Compound; System; Functional; Remark; Result
single Co adatom on Ta(110) with Pb in a quarter of its top layer; -; RPBE; "the same calculation in r2SCAN+rVV10 missed its lab check on metal adatoms; the adatom is metastable, as it's lower once it enters or rearranges the surface; functionals disagree on its spin; the added element's arrangement is assumed"; adsorption energy relative to the free atom (negative = bound) -3.879 eV
amorphous 2:3:1 indium-gallium-zinc oxide; "In atom (bonded to 5 O; 3.87 Å from the defect) at interstitial H (charge -1; as H on metal; nearest metals Zn at 1.6 Å, Ga at 1.7 Å, Ga at 3.2 Å, Ga at 3.5 Å and Zn at 3.6 Å)"; LAK on r2SCAN geometries; "such values missed their lab check, which had only other elements; a learned potential made the glass; usually not the lowest form at this charge"; nuclear quadrupole interaction constant C_Q(¹¹⁵In) 131 MHz
4H-SiC; point defect Er_Si, 4H polytype, quasi-cubic Si site, q = +1, spin moment 2 μB, defect density 1e20 cm⁻³, without phonon-carrier scattering, isotropic average; r2SCAN + T-matrix and Boltzmann transport; "this method missed its lab check on dopants that give free carriers; the defect's scattering is probably a little low; leaves out scattering by the defect's spin or reorientation; rough, as its electronic state depends on the k-points; sensitive to a small gap between the defect's levels"; "phononic thermal conductivity kph at 200 K 159 W m-1 K-1; phononic thermal conductivity kph at 400 K 101 W m-1 K-1; phononic thermal conductivity kph at 600 K 76.8 W m-1 K-1"
hydroxylated α-Al2O3(0001), with 15.3 bridging OH per nm²; "band of the symmetric Ru-C stretch of C bonded to O and Ru (mixed with the symmetric Ru-C stretch of C bonded to three C and Ru; skeletal bend at C bonded to three C and Ru; one mode per cell) at the reacting site after the step Ru(dmbd)(CO)3 → Ru(dmbd)(CO)2* + CO (dmbd = 2,3-dimethylbutadiene), 1.4 nm² cell"; PBEsol; the product may have lower forms; average length of the stretching bonds 1.869 Å
amorphous 2:1:2 indium-gallium-zinc oxide; "Ga atom (bonded to 4 O; to 5 O without the defect; 1.89 Å from the defect) at an O vacancy (charge +2; the missing O was bonded to 1 In, 1 Ga and 1 Zn; nearest metals Ga at 1.9 Å, Zn at 2.0 Å, In at 2.6 Å, Ga at 3.3 Å and Ga at 3.3 Å)"; r2SCAN; "such values missed their lab check; a learned potential made the glass; includes a lasting rearrangement of the glass"; "⁷¹Ga quadrupole coupling C_Q (eQV_zz/h) 20.8 MHz; EFG asymmetry parameter η 0.59"
amorphous gallium zinc oxide with an atomic Ga:Zn ratio of 1:2; "O atom (of a hydroxyl; neighbours Ga at 1.92 Å (which has 4 O), Zn at 2.12 Å (4 O), Zn at 2.34 Å (5 O); H at 0.974 Å; 0.97 Å from the defect) at interstitial H (charge -1; as a hydroxyl; nearest metals Zn at 2.5 Å, Ga at 2.5 Å, Zn at 2.6 Å, Zn at 2.7 Å and Zn at 3.0 Å)"; r2SCAN ΔSCF; "a learned potential made the glass; metals trap two of the electrons, and in HSE06 such forms are almost never as stable as charge +1; includes a lasting rearrangement of the glass; without the cell's charged background, about 0.2 eV higher per unit of positive charge"; O 1s XPS binding energy shift vs. the mean over O atoms in the defect-free film 1.52 eV
diamond cubic Si; Ni_i–In_Si, spin magnetic moments of 1 and 0 μB in charge states 0 and -1, respectively, metastable in charge state 0; DD-r2SCAN; depends on the cell's size; "mass-weighted structural difference ΔQ = (Σ mi ΔR_i²)^½ between charge states 0 and -1 0.64 amu^½ Å; largest shift in atomic position between the relaxed 0 and -1 charge states 0.05 Å"
bare In0.5Ga0.5As(110) slab; etch step CH3Cl(g) → CH3 (on 1 As) + Cl (on 1 In) (CH3Cl breaking its C-Cl bond), 1.46 nm² surface cell; r2SCAN+rVV10; the alloy is an ordered stand-in; "change in the slab's outward dipole per simulation cell on going from the unreacted surface to the saddle point -0.02 e Å; outward supercell dipole with surface-bound products minus that of the starting surface -0.17 e Å"
Ge–O bond cleavage of the Ge(GeH3)2(OH)–OGeH3 cluster (native GeOx model) by HF in water; microsolvated by 3 extra waters, 1 mol/L etchant, associative route; ωB97M-V/C-PCM//B3LYP-D4; "this method missed its lab check; the change with temperature is unreliable"; base-10 logarithm of the per-bond Eyring rate in s⁻¹ at 80 °C and an etchant concentration of 1 mol L⁻¹ 3.5
elementary step CH3CH(CH3)OH* ⟶ CH3C(CH3)OH* + H* on a Ru(0001) surface precovered with 2,3-dimethylbutadiene at 1.3 nm⁻²; 1.59 nm² cell, dmbd: 2,3-dimethylbutadiene; rev-vdW-DF2; this method missed its lab check on clean surfaces' barriers; activation barrier relative to the adsorbed reactant 0.84 eV
adsorbed SiH2CH3 on NiSi(111) (mixed Ni/Si termination, CH2CHCH2 precoverage 1.7 nm⁻²); surface cell area 1.16 nm²; rev-vdW-DF2; -; "shortest adsorbate-surface Si-Si bond length 2.36 Å; adsorbate C–H bond length 1.10 Å; adsorbate C–Si bond length 1.89 Å; adsorbate Si–H bond length 1.50 Å"
elimination of one N(CH3)2 ligand from surface-bound Al(N(CH3)2)2(ethylcyclopentadienyl), leaving Al(N(CH3)2)(ethylcyclopentadienyl)* and N(CH3)2* on the Al/Ru-terminated (110) face of RuAl; -; rev-vdW-DF2; this method missed its lab check; apparent activation energy relative to the gas-phase reactant -2.95 eV